Calculated properties

Si(100)-(2×1), with one H on each dimer atom, carrying the product of Ru(PhEt)(Et-chd) → Ru(PhEt)* + Et-chd, H2 adsorbed, 1.18 nm² cell, gas at 10 Pa by transition-state theory on ωB97M-V//r2SCAN+rVV10 (remark: not checked against measurements; the precursor's own reaction is doubtful) → log10 of the equilibrium fractional coverage by the intact molecule at 250 °C, ignoring reactions -7.0
Cu (111), bare, (cyclopentadienyl)trimethoxohafnium adsorbed on a full inhibitor layer of acetic acid (bound by AcOH → C2H3O2* + ½ H2; 6.7 per nm²), less one molecule per cell,, 1.48 nm² cell, gas at 10 Pa by transition-state theory on rev-vdW-DF2//r2SCAN+rVV10 (remark: not checked against measurements; with estimated vibrations) → log10 of the equilibrium fractional coverage by the intact molecule at 250 °C, ignoring reactions -9.3
amorphous Si3N4 with 4.3 NH2 and 4.3 NH per nm², triisobutylaluminium adsorbed, 2.33 nm² cell, gas at 10 Pa by transition-state theory on optB88-vdW//r2SCAN+rVV10 (remark: not checked against measurements; one patch of a glass that a learned potential made; the slab has a lower form) → log10 of the equilibrium fractional coverage by the intact molecule at 250 °C, ignoring reactions 0.0
hydroxylated wurtzite ZnO(0001) (5.6 bridging OH/nm²), tetrakis(dimethylamido)hafnium adsorbed on a full inhibitor layer of (dimethylamino)trimethylsilane (bound by SiMe3(NMe2) + H* → SiC3H9* + C2H7N; 2.8 per nm²), 1.44 nm² cell, gas at 10 Pa by transition-state theory on rev-vdW-DF2//r2SCAN+rVV10 (remark: not checked against measurements; the polar slab has an unscreened field; with estimated vibrations) → log10 of the equilibrium fractional coverage by the intact molecule at 250 °C, ignoring reactions -11.3
(110)-oriented Mo with a (2×1) superstructure of O in threefold hollows (one O per two surface Mo atoms), MoCl5 adsorbed on a full inhibitor layer of (dimethylamino)trimethylsilane (bound by SiMe3(NMe2) → SiC3H9* + C2H6N*; 1.1 per nm²), 1.82 nm² cell, gas at 10 Pa by transition-state theory on optB88-vdW//r2SCAN+rVV10 (remark: not checked against measurements; with estimated vibrations) → log10 of the equilibrium fractional coverage by the intact molecule at 400 °C, ignoring reactions 0.0
bare a-Al2O3, bis(ethylbenzene)molybdenum adsorbed, 1.11 nm² cell, gas at 10 Pa by transition-state theory on rev-vdW-DF2//r2SCAN+rVV10 (remark: this method missed its lab check on desorption; crowded by its periodic images; includes a rearrangement of the surface; one patch of a glass that a learned potential made) → log10 of the equilibrium fractional coverage by the intact molecule at 250 °C, ignoring reactions -0.8
amorphous HfO2 with 6.7 F per nm², bis(cyclopentadienyl)ruthenium adsorbed, 1.19 nm² cell, gas at 10 Pa by transition-state theory on HSE06-D3(BJ)//r2SCAN+rVV10 (remark: not checked against measurements; one patch of a glass that a learned potential made; the slab has a lower form) → log10 of the equilibrium fractional coverage by the intact molecule at 250 °C, ignoring reactions -1.3
Cu2O(100) with 5.6 bridging OH per nm² (a model of copper's native oxide), carrying the product of O-H* + Mo(NtBu)2(NMe2)2 → O-Mo(NtBu)2(NMe2)* + HNMe2, H2 adsorbed, 1.43 nm² cell, gas at 10 Pa by transition-state theory on rev-vdW-DF2//r2SCAN+rVV10 (remark: not checked against measurements) → log10 of the equilibrium fractional coverage by the intact molecule at 250 °C, ignoring reactions -8.0